Simulation summary

At the rev-vdW-DF2 level, the rhodium (100) surface with adsorbed CH3 (lateral cell area: 1.16 nm²) (remark: the surface itself rearranges; at best metastable in rev-vdW-DF2; a forced packing, past saturation) shows a work function at an adsorbate density of 13.8 nm⁻² of 4.39 eV and a mean Bader charge per adsorbate at 13.8 per nm² of -0.15 e. At the RPBE on rescaled r²SCAN geometries level, a free-standing 1.05 nm thick (100) film of OsAl (space group Pm-3m) (7 atomic layers, both faces Al-terminated) (remark: this method missed its lab check on elements' work functions) shows a WF of 3.02 eV. According to rev-vdW-DF2//r²SCAN+rVV10, Pd(111) + 1.3 Br/nm² (adsorbed on the bare surface) (A = 0.79 nm² per surface cell) (remark: its electronic state is in doubt; r2SCAN+rVV10 missed its lab check on level shifts; r2SCAN+rVV10's magnetism here may be an artefact) has a work function (WF) of 5.41 eV and a work function change relative to the unmodified surface of -0.09 eV. According to rev-vdW-DF2, an adlayer of AlCl on the Al-terminated (10-11) surface of Ni2Al3 (lateral cell area: 1.21 nm²) has a work function at an adsorbate density of 0.8 nm⁻² of 4.76 eV, a mean Bader charge per adsorbate at 0.8 per nm² of -0.21 e, a work function at an adsorbate density of 5.8 nm⁻² of 5.22 eV, a mean Bader charge per adsorbate at 5.8 per nm² of -0.26 e, a work function at an adsorbate density of 8.3 nm⁻² of 5.08 eV and a mean Bader charge per adsorbate at 8.3 per nm² of -0.19 e. According to RPBE//r²SCAN+rVV10, Mo(211) + 6.2 S/nm² (adsorbed on the bare surface) (A = 0.97 nm² per surface cell) (remark: r2SCAN+rVV10 missed its lab check on level shifts; r2SCAN+rVV10's magnetism here may be an artefact) has a work function (WF) of 4.52 eV and a work function change relative to the unmodified surface of 0.59 eV. According to RPBE on rescaled r²SCAN geometries, a free-standing 1.13 nm thick (101) film of W2N (space group I41/amd) (18 atomic layers, both faces W-terminated and cut 0.94 Å above the next N/W layer) (remark: this method missed its lab check on elements' work functions) has a WF of 4.20 eV. According to r²SCAN, an isolated 1.12 nm thick (111) slab of ruthenium aluminide (RuAl) (space group Pm-3m) (13 atomic planes, Al termination on each side, ordered F adsorption on the top surface at 6.5 atoms nm⁻²) (remark: this method missed its lab check on elements' work functions) has a work function Φ averaged over both faces of 5.04 eV. According to PBEsol on rescaled r²SCAN geometries, a free-standing wire, 0.65 nm across and running along [0001], of tantalum disilicide (TaSi2) (space group P6222) (15 atoms per unit cell, composition Ta5Si10) (remark: this method missed its lab check on elements' work functions; partly reconstructed from the ideal cut) has a WF of 4.46 eV.